supported Zn_6 cluster on bare TiN(111), Ti-terminated, most stable configuration found, no reaction with the surface | r2SCAN+rVV10 (remark: this method missed its lab check; a larger cell may hold a lower, longer shape; the slab's magnetism may be an artefact) | binding energy per atom against isolated adatoms (positive if bound) 0.27 eV | energy to detach one atom as an isolated adatom 0.47 eV | energy per atom relative to the bulk metal -0.49 eV | binding energy per atom against free atoms (positive if bound) 2.18 eV | energy to split into adsorbed clusters of 4 and 2 atoms 0.70 eV | energy to split into adsorbed clusters of 3 and 3 atoms 0.84 eV
adsorbed gold cluster of 2 atoms on clean TiC(100), most stable configuration found, no reaction with the surface | GGA-PBEsol (remark: the same calculation in r2SCAN+rVV10 missed its lab check) | binding energy per atom against isolated adatoms (positive if bound) 0.35 eV | energy to detach one atom as an isolated adatom 0.69 eV | energy per atom relative to the bulk metal 0.95 eV | binding energy per atom against free atoms (positive if bound) 2.79 eV
2-atom Rh cluster on bare Si0.5Ge0.5(100), with buckled dimers (p(2×2)), lowest-energy motif found, surface reactions not excluded | r2SCAN+rVV10 (remark: this method missed its lab check; an atom lies within the surface; includes the cost of raising sunken adatoms to the surface; it reacts with the surface, and a lower structure may well be missing) | binding energy per atom against isolated adatoms (positive if bound) 0.09 eV
2-atom Au cluster on the Ir(111) surface, most stable configuration found, no reaction with the surface | GGA-PBEsol (remark: the same calculation in r2SCAN+rVV10 missed its lab check) | binding energy per atom against isolated adatoms (positive if bound) 0.09 eV | energy to detach one atom as an isolated adatom 0.18 eV | energy per atom relative to the bulk metal 0.28 eV | binding energy per atom against free atoms (positive if bound) 3.45 eV
a 3-atom Ni cluster on bare Ge(100), with buckled dimers (p(2×2)), lowest form found, including any reaction with the surface | r2SCAN+rVV10 (remark: this method missed its lab check; an atom lies within the surface; it reacts with the surface, and a lower structure may well be missing) | binding energy per atom against isolated adatoms (positive if bound) 0.31 eV | energy per atom relative to the bulk metal 0.59 eV | binding energy per atom against free atoms (positive if bound) 4.26 eV
cobalt cluster (n = 2) on a bare theta-phase TaN(0001) substrate with an tantalum-terminated surface, most stable configuration found, no reaction with the surface | RPBE (remark: the same calculation in r2SCAN+rVV10 missed its lab check; its magnetic state differs between methods) | binding energy per atom against isolated adatoms (positive if bound) -0.04 eV | energy to detach one atom as an isolated adatom -0.09 eV | energy per atom relative to the bulk metal -0.03 eV | binding energy per atom against free atoms (positive if bound) 4.39 eV
Sn_4 cluster on the clean α-Al<sub>2</sub>O<sub>3</sub>(0001) surface, most stable configuration found, no reaction with the surface | GGA-PBEsol (remark: the same calculation in r2SCAN+rVV10 missed its lab check; the flat form isn't level) | binding energy per atom against isolated adatoms (positive if bound) 1.11 eV | energy to detach one atom as an isolated adatom 1.51 eV | energy to split into adsorbed clusters of 2 and 2 atoms 2.23 eV
adsorbed nickel cluster of 2 atoms on clean MgO(100), most stable configuration found, no reaction with the surface | r2SCAN+rVV10 (remark: this method missed its lab check) | binding energy per atom against isolated adatoms (positive if bound) 0.81 eV | energy to detach one atom as an isolated adatom 1.62 eV | energy per atom relative to the bulk metal 2.51 eV | binding energy per atom against free atoms (positive if bound) 2.34 eV